DFT results

With r2SCAN+U, we obtain for Sr5Y2Mn2O10 (R-3m, #166) an enthalpy of formation of -3.03 eV atom⁻¹.